Simulation summary

Crystal & Functional & Shortest Ta–N bond length between adsorbate and surface [Å] & Shortest Ta(adsorbate)–Ta(surface) bond length [Å] & Shortest Br–Ta bond length between adsorbate and surface [Å] & Longest Ta-Br bond length in the adsorbate [Å] \\
\hline
TaBr$_{2}$ adsorbed on the N-terminated (10$\bar{1}$1) surface of ε-TaN & rev-vdW-DF2 & 1.95 & 2.75 & 2.66 & 2.62 \\